Crystal & Symmetry & Method & Result \\
\hline
MgScGaSe4 & P222 & SevenNet-0 (machine-learned potential) & G_VRH 11.71 GPa; isotropic Young's modulus in the Voigt–Reuss–Hill (VRH) scheme 31.29 GPa; highest zone-center phonon frequency of the computed cell 254.2 cm⁻¹; mixing energy relative to MgSc2Se4 and MgGa2Se4 in the P-42m structure 23.87 meV/atom; ν_VRH 0.336; aggregate compressional wave velocity V_P 3.513 km/s \\
Zr5TiN6 & P-6 & MACE-MPA-0 (machine-learned potential) & G_VRH 91.50 GPa; isotropic Young's modulus in the Voigt–Reuss–Hill (VRH) scheme 240.4 GPa; highest zone-center phonon frequency of the computed cell 596.5 cm⁻¹; mixing energy relative to TiN and ZrN in the P-62m structure 24.45 meV/atom; ν_VRH 0.314; aggregate compressional wave velocity V_P 7.268 km/s \\
Ti3Co2Al & P4/mmm & EAM (force field) & G_VRH 38.10 GPa; isotropic Young's modulus in the Voigt–Reuss–Hill (VRH) scheme 102.4 GPa; elastic constant C11 159.9 GPa; elastic constant C12 64.59 GPa; elastic constant C13 101.8 GPa; elastic constant C33 130.5 GPa \\
MnFePdNi & P3m1 & MACE-MPA-0 (machine-learned potential) & G_VRH 53.43 GPa; isotropic Young's modulus in the Voigt–Reuss–Hill (VRH) scheme 138.8 GPa; elastic constant C11 169.0 GPa; elastic constant C12 87.55 GPa; elastic constant C13 61.49 GPa; elastic constant C33 296.8 GPa \\
BaSrCa2Zn4Sn4 & C2/m & PET-OMat-S (machine-learned potential) & G_VRH 26.91 GPa; isotropic Young's modulus in the Voigt–Reuss–Hill (VRH) scheme 65.08 GPa; highest zone-center phonon frequency of the computed cell 190.9 cm⁻¹; mixing energy relative to BaCaZn2Sn2 and SrCaZn2Sn2 in the P-3m1 structure 4.086 meV/atom; ν_VRH 0.209; aggregate compressional wave velocity V_P 3.739 km/s \\
AgInZrTe3 & P2_1/m & DFT (r2SCAN) & G_VRH 14.73 GPa; isotropic Young's modulus in the Voigt–Reuss–Hill (VRH) scheme 37.71 GPa; ν_VRH 0.280; aggregate compressional wave velocity V_P 2.744 km/s; polycrystalline shear wave velocity 1.517 km/s \\
chalcopyrite ZnGeP2 & I-42d & optB88-vdW & G_VRH 42.41 GPa; isotropic Young's modulus in the Voigt–Reuss–Hill (VRH) scheme 106.3 GPa; elastic constant C11 116.3 GPa; elastic constant C12 49.29 GPa; elastic constant C13 50.16 GPa; elastic constant C33 114.9 GPa \\
Pb6Se5Te & C2/m & DFT (PBEsol) & G_VRH 29.07 GPa; isotropic Young's modulus in the Voigt–Reuss–Hill (VRH) scheme 73.41 GPa; ν_VRH 0.263; aggregate compressional wave velocity V_P 3.288 km/s; polycrystalline shear wave velocity 1.866 km/s \\